compound, symmetry, method, formation energy from the elements [eV/atom]
K2MgSnTe4, I-42m, r2SCAN+rVV10, -0.91